Calculated properties

oxygen–molybdenum neutral-atom pair in isolation, lowest state identified, negative values mean the molybdenum end is negative | scalar-relativistic r2SCAN | dipole moment (1 Å apart) -2.75 D | dipole moment (1.1 Å apart) -1.90 D | dipole moment (1.2 Å apart) -0.96 D | dipole moment (1.3 Å apart) -0.24 D | dipole moment (1.4 Å apart) 0.55 D | dipole moment (1.5 Å apart) 1.33 D
CdMe2 adsorbed on bare Cu(111), coverage 1.14 per nm², reacted: split into CdCH3 (on Cu) and CH3 (on Cu), 1 Cd-C bond opened | vdW-DF2 (remark: the same calculation in r2SCAN+rVV10 missed its lab check; other products may be lower) | reactive adsorption energy from the gas (negative if exothermic) -0.64 eV
C54 TiSi2(001) / 4 atomic planes of bcc Ta(110) / bcc Mo(110) junction, bottom to top, 6:15:16 surface-cell matching, strain up to 4%, close-packed rows rotated by 1° then 0° from one crystal to the next, a < b < c | PBEsol (remark: the same calculation in r2SCAN missed its lab check; an idealized interface) | work of adhesion (between the lower TiSi2 and the Ta) 4.28 J/m² | work of adhesion (between the Ta and the upper Mo) 5.35 J/m²
gas-phase silylation Ir(acac)(cod) + SiH4 → Ir(SiH3)(cod) + Hacac, Hacac: acetylacetone (enol), acac: acetylacetonate, cod: 1,5-cyclooctadiene | ωB97M-V//ωB97X-D3(BJ) (remark: not checked against measurements) | transition-state enthalpy at 298 K (relative to the separated reactants, singlet path, step 1 of 2) 14.8 kJ/mol
4H-CSi, B replacing C paired with F replacing C, 4H polytype, charge 0, on the C site with 4 Si at 1.89 Å, atom: B with 4 Si at 1.92 to 1.97 Å, part of the defect | PBEsol ΔSCF on r2SCAN geometries (remark: such values missed their lab check, which had only other elements) | core-level B 1s binding-energy shift (relative to B on Si's site at charge -1) -2.85 eV
In-doped zinc-blende Al$_{0.67}$Sc$_{0.33}$N (2.08% of cations replaced), zero stress, one Al$_{31}$Sc$_{16}$InN$_{48}$ special quasirandom structure (SQS) | HSE06 on r2SCAN+rVV10 geometries (remark: this method missed its lab check) | calculated band gap (counting any defect levels) 4.07 eV
tetragonal P42/nmc ZrO$_{2}$ with Yb substituting 6.25% of the cation sites and charge-compensating vacancies on 1.56% of the O sites, zero stress, one Zr$_{30}$Yb$_{2}$O$_{63}$ special quasirandom structure (SQS) | LDA (remark: not checked against measurements) | mean optical permittivity 5.52
amorphous HfO$_{2}$ surface with an OH density of 6.7 nm⁻², bis(ethylcyclopentadienyl)ruthenium adsorbed on a full inhibitor layer of acetylacetone (enol) (bound by Hacac + OH* → C5H7O2* + H2O; 3.3 per nm²), simulation cell cross-section 1.19 nm² | transition-state theory on rev-vdW-DF2//r2SCAN+rVV10 (remark: not checked against measurements; crowded by its periodic images; one patch of a glass that a learned potential made; with estimated vibrations) | Arrhenius activation energy of molecular desorption (250 °C) 0.62 eV | log10 of the rate constant of molecular desorption in s⁻¹ (150 °C) 10.8 | log10 of the rate constant of molecular desorption in s⁻¹ (250 °C) 12.3
amorphous In-Ga-Zn-O (In:Ga:Zn = 2:1:2), O atom (bonded to 1 In and 3 Zn; 3.14 Å from the defect) at interstitial H (charge -1; as H on metal; nearest metals Zn at 1.7 Å, In at 1.8 Å, In at 2.4 Å, In at 3.1 Å and Zn at 3.6 Å) | r2SCAN (remark: such values missed their lab check; a learned potential made the glass; usually not the lowest form at this charge; the sign means little, as η is near 1) | quadrupole coupling C_Q of ¹⁷O -2.62 MHz | field-gradient asymmetry η 0.98
amorphous WO$_{3}$ slab with a surface OH density of 4.1 per nm², modeling the native oxide on tungsten, reaction O-H* + MoO2Cl2 → O-MoO2Cl* + HCl, simulation cell cross-section 1.46 nm² | HSE06-D3(BJ)//r2SCAN+rVV10 (remark: r2SCAN+rVV10 missed its lab check on barriers; a lower path may exist; one patch of a glass that a learned potential made; other bonds change too) | activation barrier (from the adsorbed state) 0.55 eV | transition-state energy (relative to the separated reactants) -0.32 eV
arsenic–iodine neutral-atom pair in isolation, lowest state found, referenced to the free atoms | scalar-relativistic Hartree-Fock (remark: not checked against measurements) | interaction energy (0.3 Å apart) 10354.9 eV | interaction energy (0.35 Å apart) 7032.4 eV | interaction energy (0.4 Å apart) 4942.9 eV | interaction energy (0.45 Å apart) 3477.8 eV | interaction energy (0.5 Å apart) 2521.4 eV | interaction energy (0.6 Å apart) 1432.6 eV
clean Ge(001)-(2×1), reaction SiH2Cl2(g) → SiHCl2* + H* (dissociative adsorption) at the two atoms of one dimer (bare Ge and bare Ge), periodic surface cell, 2.56 nm² | rev-vdW-DF2//r2SCAN+rVV10 (remark: r2SCAN+rVV10 missed its lab check on barriers) | activation barrier (from the adsorbed state) 0.61 eV | transition-state energy (relative to the separated reactants) 0.21 eV | reverse barrier 1.53 eV | overall barrier (largest rise from any state to a later one) 0.61 eV
β-N$_{4}$Si$_{3}$ in P6$_{3}$/m, C replacing Si paired with Ge replacing Si, charge -1, C1 symmetry, local vibrational mode: the only one found about its light atoms, mostly of atoms other than the defect's C, in a phonon gap | r2SCAN (remark: its lab check passed, but had no case like this; the defect has a further local mode, which wasn't calculated) | isotope shift of the harmonic wavenumber (¹³C in place of ¹²C at the defect's C) -0.8 cm-1 | isotope shift of the harmonic wavenumber (¹⁵N in place of ¹⁴N at an N 1.43 Å from the defect's C) -7.5 cm-1
bixbyite In$_{2}$O$_{3}$, Ru replacing In, ground-state configuration in each charge state | DD-r2SCAN (remark: not checked against measurements) | transition level above valence band (+2/+1) 1.75 eV | pressure coefficient of the transition level's height above the valence band (+2/+1) -9 meV/GPa | pressure coefficient of the transition level's depth below the conduction band (+2/+1) 45 meV/GPa
O-precovered Ru(0001) (0.25 ML, hcp sites, 2×2), surface O atom (bonded to H and 2 Ru; donating an H bond to O; 0.5 Å above the adsorbate-free surface's top heavy atom) beside reacted MeSO3H (split into CH3O3S (on Ru) and H (on O)), coverage = 0.99/nm2 | r2SCAN ΔSCF on r2SCAN+rVV10 geometries (remark: its lab check passed, but had no case like this; other products may be lower) | core-level O 1s binding energy (from the Fermi level, calibrated to one measured line) 530.61 eV
w-Ga$_{0.75}$Sc$_{0.25}$N:Y with Y at 4.17% of cation sites, cell and ions relaxed to zero stress, one Ga$_{34}$Sc$_{12}$Y$_{2}$N$_{48}$ SQS cell, single ferroelectric domain | r2SCAN+rVV10 (remark: this method missed its lab check) | piezoelectric constant d33 11.4 pm/V | piezoelectric constant d31 -4.5 pm/V | piezoelectric constant d15 -3.8 pm/V | piezoelectric constant d33,f of a clamped film (along c) 6.97 pm/V
gas-phase dissociative ionization e⁻ + Ta(NtBu)Br2 → Ta(NtBu)Br + Br⁺ + 2 e⁻ | B2GP-PLYP-D3(BJ)//ωB97X-D3(BJ) (remark: not checked against measurements; a ground state's spin is unsure) | thermochemical threshold energy at 0 K 16.42 eV
H* on Ni/Si-terminated NiSi(111), axes b < a < c, 1.3 H atoms/nm², most stable site | r2SCAN+rVV10 on rescaled rev-vdW-DF2 geometries (remark: the same calculation in rev-vdW-DF2 missed its lab check on pure metals) | adsorption energy (H taken from gaseous ½ H2, negative if exothermic) -0.77 eV
H$_{2}$* dissociation to 2 H* on Mo(321) pre-covered with 16.2 Si atoms/nm², cell cross-section 1.11 nm^2 | RPBE//rev-vdW-DF2 (remark: not checked against measurements) | reaction energy (each species adsorbed separately) -0.19 eV
Cl-covered Si(001)-2×1, strained by −3.0% in its plane, reaction SiH4(g) + Cl* → H* + SiH3Cl(g) (exchange with a surface group; the two bonds swap partners) at a surface Si atom, 2.22 nm² cell | r2SCAN+rVV10 (remark: not checked against measurements; includes a rearrangement after desorption) | desorption energy of the gaseous product -0.33 eV
the first transition state in the aqueous cleavage of the B-O bond of B(OH)F-OSi(OH)3 (a cluster model of borosilicate glass) by HF with H3O⁺, 3 further explicit waters, etchant at 1 mol/L, its parts already together, associative path; at this point: B-F forms and H transfer | B3LYP-D4/C-PCM | B-O distance (bond to the leaving group) 1.368 Å | magnitude of the imaginary frequency 290 cm-1 | B-F distance (forming bond) 1.999 Å | angle between the forming bond and the bond to the leaving group 100 degrees
oxidative addition CuI(g) + NH$_{3}$(g) → CuH(NH$_{2}$)I(g) | transition-state theory with Eckart tunneling on ωB97M-V//ωB97X-D3(BJ) (remark: this method missed its lab check on rates; needs a change of spin, so may be far slower; may be far slower at low pressure; the pair may be trapped as a complex; a path in another spin may be far faster) | log10 of the reaction probability per collision (100 °C, triplet path, high-pressure limit) -42.5 | log10 of the reaction probability per collision (200 °C, triplet path, high-pressure limit) -34.3 | log10 of the reaction probability per collision (300 °C, triplet path, high-pressure limit) -28.8 | log10 of the reaction probability per collision (400 °C, triplet path, high-pressure limit) -24.9
XeF$_{2}$ on the OH/H-terminated Si$_{0.5}$Ge$_{0.5}$(100) surface (OH on each dimer's Si, H on its Ge, on alternate sides of the row), intact molecule, surface coverage 0.82 nm^-2 | HSE06-D3//r2SCAN+rVV10 (remark: not checked against measurements; one random arrangement of the alloy; at best metastable, as a reacted form is lower in r2SCAN+rVV10) | adsorption energy (negative if bound) -0.43 eV
oxygen–barium neutral-atom pair in isolation, lowest state found, classical two-body scattering using the repulsive portion of V(R), COM collision energy | scalar-relativistic Hartree-Fock (remark: not checked against measurements) | momentum-transfer cross section (at 100 eV) 3.17 Å² | momentum-transfer cross section (at 300 eV) 1.96 Å² | momentum-transfer cross section (at 1000 eV) 0.944 Å² | momentum-transfer cross section (at 3000 eV) 0.432 Å²
gas-phase reaction SiCl$_{4}$ + H$_{2}$O → SiCl$_{3}$OH + HCl | ωB97M-V//ωB97X-D3(BJ) (remark: this method missed its lab check on activation energies) | activation enthalpy at 298 K (from separated reactants, singlet path) 85.4 kJ/mol
amorphous In-Ga-Zn oxide (In:Ga:Zn = 5:1:6), In atom (bonded to 5 O; 3.62 Å from the defect) at an O vacancy holding one H (charge -1; as H on metal; the missing O was bonded to 1 In, 1 Ga and 2 Zn; nearest metals Zn at 2.0 Å, In at 2.1 Å, Zn at 2.3 Å, Ga at 2.4 Å and Zn at 2.9 Å) | LAK on r2SCAN geometries (remark: such values missed their lab check, which had only other elements; a learned potential made the glass; it may ionize in a larger cell; metals trap two of the electrons, and in HSE06 such forms are almost never as stable as charge +1) | quadrupole coupling C_Q of ¹¹⁵In 85 MHz
baddeleyite (O$_{2}$Zr), Rh replacing Zr, total magnetic moment 1 μB for q = -4 and 0 μB for q = -5, metastable configuration at q = -4 | DD-r2SCAN (remark: one charge is never the lowest (negative U); it has rearranged away from the named sites; a lower electronic state was found; such values missed their lab check) | relaxation energy (charge -4, from the geometry of charge -5) 1.09 eV | relaxation energy (charge -5, from the geometry of charge -4) 1.82 eV
polar orthorhombic ZrO$_{2}$ (space group 29) with cation-site La at 6.25% and compensating O vacancies on 1.56% of the O sublattice, biaxially strained (-2%) (111) film, one Zr$_{30}$La$_{2}$O$_{63}$ special quasi-random supercell, monodomain state, direction 1 the long axis and direction 3 the polar axis, with P measured from fluorite | LDA (remark: not checked against measurements) | elastic constant C11 393 GPa | elastic constant C22 374 GPa | elastic constant C33 373 GPa | elastic constant C23 136 GPa | elastic constant C13 149 GPa | elastic constant C12 175 GPa
reaction 2 CoCp(CO)2(g) + 1/2 Si2Cl6(g) + 5/2 H2(g) → Co2Si(s) + 2 CpH(g) + 4 CO(g) + 3 HCl(g) | ωB97M(2) with measured sublimation enthalpies and rev-vdW-DF2's formation energy of the solid (remark: the same calculation in ωB97M-V missed its lab check) | reaction enthalpy at 298 K 6.68 eV
GaInO$_{4}$Zn in P2/m, Zn-site vacancy paired with a H interstitial defect, Ga and Zn ordered in rows, charge 0, spin 1/2, about C1 symmetry, nucleus: Ga with 4 O at 1.82 to 1.88 Å, 2.69 Å from the atom with the most spin | HSE06 (remark: this charge is never the stable one; the sign means little, as η is near 1) | quadrupole coupling eQVzz/h of ⁶⁹Ga -13.2 MHz | field-gradient asymmetry η 0.93
Hf$_{0.5}$Zr$_{0.5}$O$_{2}$ in the polar orthorhombic Pca2_1 structure with Y replacing 6.25% and Ge replacing 3.12% of the cations, charge-balanced by vacancies on 1.56% of the O sites, unstressed, one Zr$_{15}$Hf$_{14}$Y$_{2}$GeO$_{63}$ SQS, uniform polarization inversion, polar → tetragonal → reversed polar | PBEsol (remark: the same calculation in r2SCAN+rVV10 missed its lab check; real films switch at far lower fields) | intrinsic coercive field from the path's steepest slope (forward) 8.5 MV/cm | intrinsic coercive field from the path's steepest slope (backward) 6.4 MV/cm
Ni3Si in Pm-3m, O trapped at a vacancy of Ni, O next to 1 Si and 2 Ni, including the vacancy's formation, O taken from H2O with release of H2, removed Ni referred to the pure element | RPBE on rescaled r2SCAN geometries (remark: not checked against measurements) | solution energy (without zero-point energy) 3.70 eV | solution energy (with zero-point energy from r2SCAN) 3.49 eV